Simulation summary

strontium tungsten germanide (SrW$_4$Ge) (I4/mmm) / DFT-r2SCAN / mass per unit volume 13.11 g/cm3 / decomposition energy ΔE$_d$ (compound minus competing phases) 292 meV atom⁻¹ / cohesive energy per atom 6.21 eV per atom / Fermi-level density of states 0.34 per eV per atom
manganese zirconium nitride (MnZr$_3$N$_5$) (P2$_1$/m) / DFT-r2SCAN / volume per atom 13 Å³ per atom
PuCmFe4 (F-43m) / DFT-r2SCAN / highest magnetic moment on any atom 7.23 μB / saturation magnetization 0.49 T / magnitude of the spin polarization at the Fermi level 77 % / E(lowest non-FM order) − E(FM) -265 meV per magnetic atom
cesium thallium gallium oxide (Cs$_2$TlGaO$_4$) (I$\bar{4}$) / DFT-HSE06 / theoretical direct band gap 2.88 eV / bandgap calculated with spin–orbit coupling (SOC) 2.88 eV
Ba3SbI3 (Pm-3m) / HSEsol / volume per atom 48 Å³ per atom
titanium vanadium molybdenum boride (Ti$_2$VMoB$_8$) (R3m) / DFT-r2SCAN / volume per atom 9 Å³ per atom
cobalt platinum iridium telluride (CoPt$_2$IrTe$_6$) (R3m) / r²SCAN+rVV10 / mass per unit volume 9.96 g/cm3 / decomposition energy ΔE$_d$ (compound minus competing phases) 151 meV atom⁻¹ / cohesive energy per atom 4.21 eV per atom / Fermi-level density of states 0.35 per eV per atom
titanium manganese carbide (Ti$_3$Mn$_3$C) (Fd$\bar{3}$m) / DFT-r2SCAN / compression modulus 89 GPa
Fe-Be compound FeBe$_3$ (Pmmn) / DFT-r2SCAN / compression modulus 111 GPa
manganese aluminum nitride (MnAl$_3$N$_4$) (Cm) / DFT-r2SCAN / elastic shear modulus 94 GPa / Young's modulus of elasticity 244 GPa
rhenium osmium boride (Re$_4$Os$_5$B) (P$\bar{3}$m1) / the RPA on the bulk modulus (on r²SCAN's orbitals) / B$_{RPA}$ 435 GPa
barium tin germanide (Ba$_3$Sn$_4$Ge$_2$) (C2/m), (1 3 1) facet / DFT-r2SCAN / vacuum work function 3.3 eV
silver mercury indium telluride (AgHg$_2$InTe$_4$) (P$\bar{4}$2m), (1 0 2) facet / r²SCAN+rVV10 / surface energy σ 0.3 J/m^2
lanthanum gallium aluminum nitride (La$_2$Ga$_2$AlN$_5$) (Pnma), non-spin-polarized / DFT-r2SCAN / volume per atom 14 Å³ per atom
CoNbF6 (C2/c) / r²SCAN+U / mass per unit volume 4.20 g/cm3 / decomposition energy ΔE$_d$ (compound minus competing phases) 44 meV atom⁻¹
ThHf2Fe9 (R3m), (0001) surface / DFT-r2SCAN / surface energy σ 1.6 J/m^2
TiGaAsO$_6$ (Pc) / r²SCAN+rVV10 / mass per unit volume 5.48 g/cm3 / decomposition energy ΔE$_d$ (compound minus competing phases) 6 meV atom⁻¹ / cohesive energy per atom 5.38 eV per atom
chromium boride (CrB) (Cmcm) / DFT-HSE06 / theoretical VBM–CBM gap 0.0 eV [measured: band gap 0 eV (orthorhombic, Bf type, metallic, no gap)]
Rb4KBaMg8Ga8(NO)F48·2H2O (P1, No. 1) / DFT-r2SCAN / decomposition energy ΔE$_d$ (compound minus competing phases) 20 meV atom⁻¹ / cohesive energy per atom 4.43 eV per atom
P (C2/m) / r²SCAN+rVV10 / net spin moment 0.0 μB per atom
zinc manganese oxide (ZnMnO$_2$) (I$\bar{4}$2d) / DFT-r2SCAN / mass per unit volume 5.13 g/cm3 / decomposition energy ΔE$_d$ (compound minus competing phases) 19 meV atom⁻¹ / cohesive energy per atom 4.35 eV per atom
tungsten cobalt boride (W$_2$CoB$_2$) (P4/mbm), (3 0 1) facet, non-spin-polarized / DFT-r2SCAN / surface energy σ 3.4 J/m^2
calcium yttrium titanium oxide (CaYTi$_2$O$_6$) (P2$_1$) / r²SCAN+U / formation energy from the elements -3.5 eV per atom
copper chromium titanium oxide (CuCrTiO$_4$) (C2/m) / r²SCAN+U (remark: the magnetic order is undecided) / highest magnetic moment on any atom 2.43 μB / saturation magnetization 0.39 T / E(lowest non-FM order) − E(FM) 0.0 meV per magnetic atom